First-principles data

DFT-r2SCAN run on Al2PtLi2 in P-3m1, no. 164 finished: shear modulus G = 27 GPa, modulus of elasticity in tension = 67 GPa
r2SCAN+rVV10 run on wurtzite GeC in P63mc finished: shear modulus G = 164 GPa, modulus of elasticity in tension = 384 GPa
r2SCAN+D4 run on GaGe11F24 in P1, no. 1 finished: shear modulus G = 9 GPa, modulus of elasticity in tension = 23 GPa
DFT-r2SCAN run on Cr8PtPb7O32 in P1, no. 1 finished: shear modulus G = 18 GPa, modulus of elasticity in tension = 47 GPa
r2SCAN+rVV10 run on NaSiSe2 in P-1, no. 2 finished: shear modulus G = 14 GPa, modulus of elasticity in tension = 34 GPa
DFT-r2SCAN run on Al4C2SeS in I-4 finished: shear modulus G = 71 GPa, modulus of elasticity in tension = 177 GPa
DFT-r2SCAN run on Ti6Ba4HO13 in I4/mmm, no. 139 finished: shear modulus G = 79 GPa, modulus of elasticity in tension = 201 GPa
r2SCAN+rVV10 run on Na2MgSnS4 in P2/m finished: shear modulus G = 36 GPa, modulus of elasticity in tension = 89 GPa
DFT-r2SCAN run on Fe6MnGe6 in P6/mmm, no. 191 finished: shear modulus G = 73 GPa, modulus of elasticity in tension = 182 GPa
DFT-r2SCAN run on AgFeSe2 in Pna21 finished: shear modulus G = 13 GPa, modulus of elasticity in tension = 36 GPa
DFT-PBEsol run on AlScBeO4 in Pnma, no. 62 finished: shear modulus G = 108 GPa, modulus of elasticity in tension = 276 GPa
r2SCAN+U run on CoCs2Te3O12 in R-3m, no. 166 finished: shear modulus G = 77 GPa, modulus of elasticity in tension = 192 GPa
DFT-r2SCAN run on Mn3Ta3N in I41md, no. 109 finished: shear modulus G = 137 GPa, modulus of elasticity in tension = 323 GPa
DFT-r2SCAN run on SrScHf2N4 in Imma finished: shear modulus G = 147 GPa, modulus of elasticity in tension = 356 GPa
DFT-r2SCAN run on Ru2Sc3BaGe in P4/nmm, no. 129 finished: shear modulus G = 33 GPa, modulus of elasticity in tension = 83 GPa
DFT-r2SCAN run on WTa2AlLiO10 in P-421m, no. 113 finished: shear modulus G = 84 GPa, modulus of elasticity in tension = 212 GPa
r2SCAN+rVV10 run on La3SrSi4 in Imm2, no. 44 finished: shear modulus G = 44 GPa, modulus of elasticity in tension = 108 GPa
r2SCAN+U+rVV10 run on Fe9Si12B3O40NH8 in P1, no. 1 finished: shear modulus G = 16 GPa, modulus of elasticity in tension = 43 GPa
DFT-r2SCAN run on Cu2BaGeSe2S2 in P3121, no. 152 finished: shear modulus G = 29 GPa, modulus of elasticity in tension = 73 GPa
DFT-r2SCAN run on Zn8CdCu15BiGe7S32 in P-4, no. 81 finished: shear modulus G = 30 GPa, modulus of elasticity in tension = 80 GPa
DFT-r2SCAN run on NiGaSb in R-3m finished: shear modulus G = 30 GPa, modulus of elasticity in tension = 81 GPa
DFT-r2SCAN run on Li4ZrO4 in Cmcm finished: shear modulus G = 41 GPa, modulus of elasticity in tension = 104 GPa
DFT-r2SCAN run on LiTcP in P4/nmm finished: shear modulus G = 41 GPa, modulus of elasticity in tension = 107 GPa
DFT-r2SCAN run on CrMnN2 in P4/mmm, no. 123 finished: shear modulus G = 160 GPa, modulus of elasticity in tension = 394 GPa